DFT (LDA) run on monoclinic ordered Hf0.5Ti0.5Se2 (P2/m, #10) finished: density of states N(E) averaged over approximately E_F ± 0.4 eV = 0.294 states/eV per atom
DFT-r2SCAN run on (10-10) hexagonal Zn3PdY3Ge2 surface (P-62m, #189), 17.8 Å thin film finished: average nearest-neighbor distance = 2.726 angstrom, vertical distance between the film's topmost and bottommost nuclei = 16.79 angstrom, minimum distance between any two atoms = 2.623 angstrom